Task: estimate the MACE-MPA-0 (machine-learned potential) result for CoPtPd₂ in Pmmm.
Answer: bulk elastic modulus 191 GPa

Q: What does WC give for L12 VPd₃ (remark: doubtful)?
A: The average electron speed at the Fermi level is 2.087 10⁵ m/s.

Q: What does SevenNet-0 (machine-learned potential) give for Zr6N in P-31m?
A: The Voigt–Reuss–Hill shear modulus is 14.26 GPa, the VRH Young's modulus is 40.51 GPa, the c11 is 92.94 GPa, the c12 is 74.64 GPa, the c13 is 74.18 GPa and the c33 is 142.5 GPa.

Q: What does RS-DDH give for brookite TiO₂ in Pbca?
A: The calculated lowest direct band-gap energy E_dir is 3.692 eV.
Experimentally, TiO2 (Pbca) has a band gap of 3.2 eV (brookite, direct).